Simulation summary

| Crystal | Space group | Functional | Magnitude of the exchange splitting of the conduction band edge [eV] | CB to CB+1 separation ΔE at the CBM k-point [eV] | Closest approach in energy of the top valence band to the next lower band around the VBM [eV] | Smallest principal effective mass of holes [m₀] | abs(Ev↑ − Ev↓) [eV] | Splitting between the top two valence bands at the VBM [eV] |
|---|---|---|---|---|---|---|---|---|
| RbCO2N3 | Pm, #6 | a calculation of effective masses (r²SCAN on HSE06's structure, without spin-orbit coupling) | 0.00 | 2.79 | 0.17 | 3.14 | 0.00 | 0.35 |